DFT (PBE) predicts that cubic FeMo (space group Pm-3m, No. 221) has a density of states at the Fermi level of 0.886 states/eV per atom, a mean Fermi velocity of 3.915 10⁵ m/s, a spin polarisation near the Fermi level of 48.83 %, a shear modulus (Hill average) of 64.95 GPa, a Young's modulus (Hill average) of 177.2 GPa and an elastic constant C11 of 261.6 GPa.
DFT (PBE) predicts that rock-salt ZrN (space group Fm-3m) has a density of states at the Fermi level of 0.340 states/eV per atom and a mean Fermi velocity of 10.12 10⁵ m/s.
DFT (LDA) predicts that B2 NiMn has a density of states at the Fermi level of 0.879 states/eV per atom, a mean Fermi velocity of 3.354 10⁵ m/s, a spin polarisation near the Fermi level of -58.06 % and a largest spin moment on one atom of 3.185 μB.
DFT (PBEsol) gives PtFe5 (space group C2/m) (on the lattice of PtNi5) a density of states at the Fermi level of 1.135 states/eV per atom, a spin polarisation near the Fermi level of -42.12 % and a largest spin moment on one atom of 2.531 μB.
DFT (r2SCAN) gives AuAgHg2 (space group Pmm2) (-2.25% biaxial strain in the (001) plane, other dimensions held) a density of states at the Fermi level of 0.303 states/eV per atom.
DFT (PBEsol) gives RuCoNi (space group I4mm) a density of states at the Fermi level of 1.394 states/eV per atom, a mean Fermi velocity of 3.156 10⁵ m/s, a spin polarisation near the Fermi level of -1.65 % and a largest spin moment on one atom of 1.129 μB.
DFT (PBE) predicts that Ta2SiGe (space group Pmmm) has a density of states at the Fermi level of 0.443 states/eV per atom and a mean Fermi velocity of 7.292 10⁵ m/s.
DFT (r2SCAN) gives Fe3Ir4In (space group Pmmm) a density of states at the Fermi level of 0.659 states/eV per atom, a spin polarisation near the Fermi level of -75.98 % and a largest spin moment on one atom of 3.396 μB.
DFT (PBEsol) gives trigonal VTaWC<sub>3</sub> (space group P3m1, No. 156) a density of states at the Fermi level of 0.474 states/eV per atom.
DFT (PBE) gives orthorhombic AuHgPb<sub>8</sub> (space group C222, No. 21) (remark: doubtful) a density of states at the Fermi level of 0.437 states/eV per atom.
WC predicts that Pt5NiGe2Si2 (space group Cm) has a density of states at the Fermi level of 0.386 states/eV per atom.
DFT (LDA) predicts that cubic Mo<sub>3</sub>Ag (space group Pm-3n, No. 223) has a density of states at the Fermi level of 0.672 states/eV per atom.